Relaxed structures from a DFT study of Ni on B's site at the perfect screw dislocation in BN (F-43m)

They can include metastable forms and reference structures, such as a clean host or a free molecule. Learned potentials proposed many of the starting structures, and made any amorphous part.

The defect in the perfect supercell (B287N288Ni, charge +2, net moment 1 μB), relaxed in r2SCAN:
576
Lattice="13.2641 -12.5055 0 13.2641 12.5055 0 0 0 10.2107" pbc="T T T"
N 13.267 -10.941 -0.001
B 14.741 -10.423 0.001
N 10.318 -8.855 0
N 14.737 -8.86 0.001
B 11.792 -8.335 0
B 16.208 -8.344 0.003
N 7.369 -6.773 -0.001
N 11.79 -6.773 0
N 16.204 -6.778 0.004
B 8.843 -6.253 0
B 13.262 -6.253 0.002
B 17.668 -6.264 0.01
N 8.843 -4.69 0
N 13.261 -4.69 0.001
N 17.65 -4.693 0.017
B 5.897 -4.17 -0.001
B 10.316 -4.17 0
B 14.729 -4.167 0.004
B 19.109 -4.171 0.034
N 5.897 -2.607 -0.001
N 10.317 -2.607 0
N 14.735 -2.605 0.001
N 19.154 -2.603 0
B 2.953 -2.085 -0.001
B 7.37 -2.088 0
B 11.789 -2.086 0
B 16.204 -2.081 0.003
B 20.618 -2.045 0.022
N 2.95 -0.522 -0.001
N 7.37 -0.524 0
N 11.79 -0.523 0
N 16.209 -0.519 0.001
N 20.626 -0.49 0.008
B 0.008 0.003 0
B 4.424 -0.005 0
B 8.843 -0.007 0
B 13.262 -0.001 0
B 17.679 0.005 0.001
B 22.111 0.019 0.004
N 4.422 1.559 0.001
N 8.843 1.559 0
N 13.263 1.563 0
N 17.683 1.566 0
N 22.108 1.573 0
B 5.895 2.073 0.002
B 10.317 2.075 0
B 14.736 2.084 0
B 19.154 2.092 0.001
B 23.585 2.091 0
N 5.893 3.64 0.002
N 10.317 3.642 0.001
N 14.737 3.648 -0.001
N 19.158 3.651 -0.001
B 7.366 4.149 0.004
B 11.793 4.162 0
B 16.211 4.17 -0.001
B 20.632 4.172 0
N 7.363 5.722 0.008
N 11.79 5.731 -0.001
B 8.85 6.204 0.024
B 17.687 6.254 -0.001
B 10.354 8.342 0.012
N 8.915 7.746 0.168
B 12.53 -10.419 1.276
N 12.528 -8.858 1.276
N 16.948 -8.861 1.278
B 9.58 -8.334 1.277
B 14 -8.338 1.278
N 9.58 -6.773 1.276
N 13.998 -6.775 1.278
N 18.418 -6.777 1.28
B 6.632 -6.252 1.276
B 11.053 -6.253 1.277
B 15.467 -6.254 1.281
N 6.633 -4.69 1.276
N 11.053 -4.69 1.277
N 15.464 -4.69 1.282
N 19.887 -4.693 1.286
B 8.106 -4.17 1.276
B 12.523 -4.169 1.278
B 16.926 -4.166 1.291
B 21.361 -4.169 1.326
N 3.687 -2.606 1.275
N 8.107 -2.607 1.276
N 12.526 -2.606 1.277
N 16.942 -2.603 1.28
N 21.369 -2.602 1.277
B 5.161 -2.087 1.276
B 9.579 -2.088 1.277
B 13.996 -2.083 1.278
B 18.411 -2.077 1.284
B 22.846 -2.076 1.279
N 0.741 -0.52 1.276
N 5.16 -0.524 1.276
N 9.58 -0.524 1.276
N 13.999 -0.521 1.277
N 18.418 -0.517 1.278
N 22.844 -0.517 1.274
B 2.216 -0.001 1.276
B 6.633 -0.007 1.277
B 11.053 -0.005 1.276
B 15.47 0.002 1.277
B 19.886 0.017 1.287
B 24.323 0.005 1.276
N 2.213 1.562 1.276
N 6.633 1.558 1.277
N 11.053 1.559 1.276
N 15.473 1.564 1.276
N 19.893 1.572 1.278
N 24.319 1.565 1.275
B 3.685 2.08 1.278
B 8.105 2.073 1.278
B 12.527 2.08 1.276
B 16.945 2.087 1.276
B 21.368 2.092 1.278
N 8.106 3.64 1.279
N 12.527 3.646 1.276
N 16.947 3.649 1.275
N 21.369 3.651 1.276
B 9.583 4.144 1.282
B 5.155 4.16 1.28
B 14.002 4.167 1.275
B 18.42 4.172 1.276
N 9.588 5.708 1.295
N 14.002 5.732 1.275
N 18.422 5.733 1.275
B 6.623 6.243 1.287
B 11.065 6.242 1.28
B 15.478 6.253 1.275
N 11.07 7.813 1.289
N 15.478 7.817 1.274
B 12.547 8.342 1.277
B 16.953 8.337 1.275
N 12.531 9.902 1.275
B 14.01 10.424 1.275
N 13.266 -10.942 2.552
B 14.74 -10.422 2.553
N 10.316 -8.857 2.552
N 14.738 -8.858 2.553
B 11.791 -8.336 2.553
B 16.21 -8.34 2.555
N 7.369 -6.773 2.552
N 11.789 -6.774 2.553
N 16.209 -6.774 2.555
B 8.842 -6.252 2.553
B 13.261 -6.253 2.554
B 17.678 -6.255 2.558
N 8.843 -4.69 2.553
N 13.26 -4.69 2.555
N 17.678 -4.688 2.558
B 5.897 -4.169 2.552
B 10.315 -4.17 2.553
B 14.728 -4.167 2.557
B 19.145 -4.166 2.564
N 5.897 -2.607 2.552
N 10.316 -2.607 2.553
N 14.734 -2.604 2.555
N 19.155 -2.602 2.554
N 23.581 -2.603 2.551
B 2.953 -2.084 2.552
B 7.37 -2.088 2.553
B 11.788 -2.086 2.553
B 16.203 -2.08 2.556
B 20.625 -2.075 2.558
N 2.951 -0.521 2.552
N 7.37 -0.524 2.553
N 11.79 -0.523 2.553
N 16.208 -0.518 2.554
N 20.629 -0.515 2.553
N 25.056 -0.519 2.551
B 0.005 0.002 2.552
B 4.424 -0.003 2.553
B 8.843 -0.007 2.553
B 13.262 -0.001 2.553
B 17.678 0.005 2.555
B 22.106 0.007 2.553
N 4.423 1.561 2.553
N 8.843 1.558 2.554
N 13.263 1.562 2.552
N 17.682 1.566 2.553
N 22.106 1.566 2.552
B 5.895 2.078 2.554
B 10.318 2.073 2.554
B 14.736 2.084 2.552
B 19.154 2.092 2.554
B 23.582 2.088 2.552
N 5.895 3.645 2.554
N 10.319 3.638 2.556
N 14.737 3.648 2.551
N 19.157 3.651 2.552
B 7.367 4.159 2.556
B 11.794 4.161 2.553
B 16.211 4.17 2.552
B 20.632 4.172 2.553
N 7.367 5.729 2.556
N 11.795 5.728 2.554
N 16.213 5.733 2.551
B 8.841 6.241 2.563
B 13.272 6.252 2.552
B 17.687 6.254 2.551
N 8.845 7.813 2.578
N 13.271 7.816 2.552
N 17.688 7.816 2.551
B 10.325 8.341 2.559
B 14.748 8.339 2.551
N 14.742 9.901 2.551
B 11.797 10.426 2.552
B 12.53 -10.42 3.829
N 12.528 -8.858 3.829
N 16.949 -8.859 3.83
B 9.58 -8.335 3.829
B 14.001 -8.337 3.829
N 9.579 -6.774 3.829
N 14 -6.774 3.83
N 18.42 -6.774 3.831
B 6.632 -6.252 3.828
B 11.052 -6.253 3.829
B 15.47 -6.253 3.831
B 19.89 -6.256 3.832
N 6.633 -4.69 3.828
N 11.052 -4.69 3.829
N 15.471 -4.689 3.831
N 19.891 -4.688 3.832
B 8.106 -4.17 3.829
B 12.523 -4.169 3.83
B 16.939 -4.166 3.832
B 21.363 -4.163 3.828
N 3.688 -2.605 3.828
N 8.107 -2.607 3.829
N 12.525 -2.606 3.83
N 16.944 -2.603 3.831
N 21.367 -2.6 3.827
B 5.162 -2.086 3.829
B 9.579 -2.088 3.829
B 13.996 -2.083 3.83
B 18.413 -2.078 3.83
B 22.844 -2.077 3.827
N 0.74 -0.52 3.828
N 5.161 -0.523 3.829
N 9.58 -0.524 3.829
N 13.999 -0.52 3.829
N 18.418 -0.517 3.829
N 22.843 -0.518 3.827
B 2.215 0 3.829
B 6.633 -0.005 3.829
B 11.053 -0.006 3.829
B 15.469 0.003 3.829
B 19.89 0.008 3.828
B 24.32 0.005 3.827
N 2.213 1.563 3.829
N 6.633 1.56 3.83
N 11.054 1.558 3.829
N 15.472 1.565 3.829
N 19.893 1.568 3.828
N 24.318 1.565 3.828
B 3.686 2.082 3.829
B 8.106 2.076 3.83
B 12.528 2.08 3.829
B 16.944 2.088 3.829
B 21.368 2.09 3.828
N 8.106 3.644 3.83
N 12.529 3.645 3.828
N 16.947 3.649 3.828
N 21.369 3.65 3.828
B 5.156 4.164 3.831
B 9.581 4.156 3.829
B 14.003 4.167 3.828
B 18.42 4.172 3.828
N 9.583 5.725 3.829
N 14.004 5.731 3.827
N 18.422 5.733 3.828
B 11.06 6.248 3.827
B 15.48 6.253 3.827
N 11.061 7.816 3.825
N 15.48 7.817 3.826
B 12.539 8.34 3.826
B 16.954 8.338 3.827
N 12.531 9.902 3.826
B 14.008 10.424 3.827
N 13.266 -10.941 5.104
B 14.741 -10.421 5.105
N 10.317 -8.857 5.104
N 14.739 -8.858 5.105
B 11.791 -8.336 5.105
B 16.211 -8.339 5.106
N 7.369 -6.772 5.104
N 11.79 -6.774 5.105
N 16.21 -6.774 5.107
B 8.842 -6.252 5.105
B 13.262 -6.253 5.105
B 17.68 -6.254 5.106
N 8.843 -4.69 5.105
N 13.262 -4.69 5.106
N 17.681 -4.688 5.107
B 5.897 -4.169 5.105
B 10.315 -4.17 5.105
B 14.73 -4.167 5.104
B 19.149 -4.165 5.102
N 5.897 -2.607 5.105
N 10.316 -2.607 5.106
N 14.735 -2.604 5.106
N 19.156 -2.602 5.106
N 23.583 -2.602 5.101
B 2.953 -2.084 5.104
B 7.37 -2.088 5.105
B 11.788 -2.086 5.106
B 16.204 -2.08 5.104
B 20.627 -2.073 5.097
N 2.951 -0.521 5.104
N 7.37 -0.524 5.105
N 11.79 -0.523 5.106
N 16.208 -0.519 5.105
N 20.63 -0.514 5.102
N 25.057 -0.518 5.103
B 0.006 0.003 5.104
B 4.425 -0.003 5.105
B 8.843 -0.006 5.106
B 13.262 -0.001 5.106
B 17.678 0.006 5.103
B 22.106 0.009 5.101
N 4.423 1.562 5.105
N 8.843 1.559 5.106
N 13.263 1.562 5.105
N 17.682 1.567 5.104
N 22.106 1.567 5.103
B 5.896 2.079 5.106
B 10.318 2.073 5.105
B 14.736 2.085 5.105
B 19.154 2.092 5.102
B 23.582 2.088 5.104
N 5.896 3.646 5.106
N 10.319 3.639 5.103
N 14.737 3.648 5.105
N 19.157 3.652 5.104
B 7.367 4.161 5.106
B 11.794 4.161 5.103
B 16.211 4.17 5.104
B 20.632 4.172 5.104
N 7.369 5.731 5.107
N 11.796 5.729 5.101
N 16.213 5.733 5.104
B 8.843 6.243 5.095
B 13.273 6.252 5.102
B 17.687 6.254 5.104
N 8.847 7.815 5.077
N 13.276 7.817 5.099
N 17.688 7.816 5.104
B 10.329 8.342 5.091
B 14.749 8.339 5.102
N 14.743 9.902 5.103
B 11.798 10.427 5.102
B 21.373 -4.164 6.329
B 12.531 -10.419 6.38
N 12.528 -8.857 6.381
N 16.949 -8.859 6.382
B 9.58 -8.334 6.38
B 14.001 -8.337 6.381
N 9.58 -6.773 6.381
N 14 -6.774 6.382
N 18.42 -6.775 6.384
B 6.632 -6.252 6.381
B 11.053 -6.252 6.381
B 15.469 -6.254 6.38
N 6.633 -4.69 6.381
N 11.053 -4.69 6.382
N 15.468 -4.689 6.382
N 19.896 -4.69 6.384
B 8.106 -4.17 6.381
B 12.524 -4.169 6.382
B 16.932 -4.164 6.373
N 3.688 -2.605 6.381
N 8.107 -2.607 6.381
N 12.526 -2.606 6.382
N 16.945 -2.603 6.381
N 21.372 -2.597 6.375
B 5.161 -2.087 6.381
B 9.579 -2.088 6.382
B 13.997 -2.083 6.382
B 18.412 -2.076 6.375
B 22.85 -2.073 6.372
N 0.742 -0.519 6.38
N 5.161 -0.523 6.381
N 9.58 -0.524 6.382
N 13.999 -0.521 6.382
N 18.419 -0.516 6.38
N 22.845 -0.514 6.379
B 2.216 0 6.38
B 6.633 -0.006 6.381
B 11.053 -0.005 6.382
B 15.47 0.002 6.381
B 19.886 0.019 6.368
B 24.324 0.007 6.378
N 2.213 1.563 6.381
N 6.633 1.56 6.382
N 11.054 1.56 6.382
N 15.473 1.564 6.381
N 19.893 1.574 6.377
N 24.32 1.566 6.38
B 3.686 2.081 6.381
B 8.106 2.074 6.382
B 12.527 2.081 6.382
B 16.945 2.088 6.381
B 21.369 2.093 6.377
N 8.106 3.643 6.382
N 12.527 3.647 6.381
N 16.947 3.649 6.381
N 21.369 3.652 6.38
B 9.584 4.147 6.376
B 5.156 4.162 6.382
B 14.003 4.168 6.381
B 18.421 4.172 6.38
N 9.591 5.711 6.364
N 14.002 5.732 6.38
N 18.422 5.733 6.381
B 6.627 6.247 6.379
B 11.068 6.245 6.373
B 15.479 6.254 6.38
N 11.085 7.816 6.358
N 15.479 7.817 6.38
B 12.551 8.341 6.371
B 16.953 8.337 6.381
N 12.535 9.904 6.377
B 14.011 10.425 6.379
N 8.946 7.759 7.482
B 19.123 -4.165 7.636
N 23.586 -2.597 7.65
B 20.62 -2.038 7.628
N 20.626 -0.487 7.645
B 22.112 0.022 7.649
B 8.856 6.214 7.635
B 10.366 8.341 7.624
N 13.268 -10.94 7.657
B 14.741 -10.422 7.657
N 10.318 -8.854 7.657
N 14.738 -8.859 7.658
B 11.792 -8.335 7.657
B 16.209 -8.343 7.658
N 7.369 -6.772 7.657
N 11.791 -6.773 7.658
N 16.206 -6.777 7.658
B 8.843 -6.252 7.657
B 13.262 -6.252 7.658
B 17.672 -6.264 7.654
N 8.843 -4.69 7.658
N 13.262 -4.689 7.658
N 17.661 -4.693 7.655
B 5.897 -4.17 7.657
B 10.316 -4.17 7.658
B 14.73 -4.167 7.658
N 5.897 -2.607 7.657
N 10.317 -2.607 7.658
N 14.736 -2.605 7.659
N 19.158 -2.601 7.66
B 2.953 -2.084 7.657
B 7.37 -2.088 7.658
B 11.789 -2.086 7.658
B 16.205 -2.081 7.658
N 2.951 -0.522 7.657
N 7.37 -0.524 7.658
N 11.79 -0.523 7.658
N 16.21 -0.519 7.658
N 25.061 -0.515 7.655
B 0.009 0.004 7.656
B 4.424 -0.004 7.657
B 8.843 -0.007 7.658
B 13.262 -0.001 7.658
B 17.679 0.006 7.656
N 4.423 1.56 7.658
N 8.843 1.559 7.659
N 13.263 1.563 7.658
N 17.683 1.566 7.657
N 22.108 1.574 7.655
B 5.896 2.075 7.658
B 10.317 2.075 7.658
B 14.736 2.085 7.658
B 19.155 2.092 7.655
B 23.585 2.093 7.656
N 5.895 3.642 7.659
N 10.317 3.643 7.658
N 14.737 3.648 7.657
N 19.158 3.651 7.657
B 7.367 4.154 7.658
B 11.793 4.163 7.657
B 16.211 4.17 7.657
B 20.632 4.172 7.657
N 7.367 5.731 7.659
N 11.791 5.732 7.656
N 16.212 5.733 7.657
B 13.27 6.253 7.656
B 17.687 6.254 7.657
N 13.27 7.818 7.655
N 17.688 7.816 7.657
B 14.746 8.339 7.657
N 14.742 9.902 7.656
B 11.806 10.43 7.652
B 12.534 -10.416 8.934
N 12.529 -8.856 8.934
N 16.944 -8.866 8.935
B 9.581 -8.334 8.934
B 14.002 -8.337 8.935
N 9.58 -6.773 8.934
N 14 -6.774 8.935
N 18.398 -6.799 8.938
B 6.632 -6.252 8.934
B 11.053 -6.252 8.934
B 15.468 -6.255 8.936
N 6.633 -4.69 8.934
N 11.053 -4.69 8.934
N 15.467 -4.69 8.936
B 8.106 -4.17 8.934
B 12.524 -4.169 8.935
B 16.928 -4.166 8.938
Ni 21.368 -4.166 8.925
N 3.687 -2.606 8.933
N 8.107 -2.607 8.934
N 12.526 -2.606 8.935
N 16.945 -2.604 8.936
N 21.376 -2.395 8.928
B 5.161 -2.087 8.934
B 9.58 -2.088 8.935
B 13.997 -2.084 8.935
B 18.412 -2.077 8.936
B 22.878 -2.037 8.928
N 0.741 -0.52 8.933
N 5.16 -0.523 8.934
N 9.58 -0.524 8.934
N 14 -0.521 8.935
N 18.42 -0.517 8.934
N 22.859 -0.487 8.931
B 2.216 -0.002 8.934
B 6.634 -0.007 8.935
B 11.053 -0.005 8.934
B 15.471 0.002 8.934
B 19.887 0.019 8.933
B 24.336 0.018 8.932
N 2.212 1.561 8.934
N 6.633 1.559 8.935
N 11.053 1.56 8.934
N 15.473 1.564 8.934
N 19.893 1.573 8.933
N 24.323 1.573 8.933
B 3.684 2.075 8.935
B 8.106 2.073 8.935
B 12.527 2.081 8.934
B 16.945 2.087 8.934
B 21.369 2.093 8.933
N 8.105 3.643 8.936
N 12.527 3.647 8.934
N 16.948 3.649 8.934
N 21.37 3.651 8.933
B 5.149 4.145 8.936
B 9.581 4.154 8.935
B 14.002 4.168 8.934
B 18.421 4.172 8.934
N 9.58 5.731 8.935
N 14.002 5.733 8.933
N 18.422 5.733 8.933
B 6.602 6.203 8.941
B 11.06 6.247 8.933
B 15.478 6.253 8.933
N 11.054 7.816 8.93
N 15.478 7.817 8.933
B 12.541 8.34 8.931
B 16.953 8.337 8.933
N 12.53 9.903 8.932
B 14.01 10.424 8.932
N 19.705 -4.765 8.958
N 23.58 -2.6 10.209
N 25.059 -0.517 10.209
N 16.212 5.733 10.209
B 13.27 6.252 10.209
N 13.268 7.818 10.209
N 17.688 7.816 10.209
B 14.746 8.339 10.209
N 14.741 9.901 10.209
B 11.804 10.429 10.21
